Calculated properties

When W_C in 4H-SiC (site 2b, first coordination shell 4 × Si, average site–Si distance 1.88 Å) is calculated with hybrid DFT (HSE06) (remark: spin-orbit coupling matters here, and is left out; less sure for a partly filled d or f shell; the host's gap may be too narrow), the transition level above valence band (0/-1) is 2.99 eV and the transition level below conduction band (0/-1) is 0.15 eV.
We ran DD-r2SCAN on Sn_Hf in monoclinic HfO2 in P21/c (net magnetization 0 μB (q = 0), 1 μB (q = -1)) (remark: one charge is never the lowest (negative U)) and found that its transition level above valence band (0/-1) is 5.36 eV and its transition level below conduction band (0/-1) is 1.22 eV.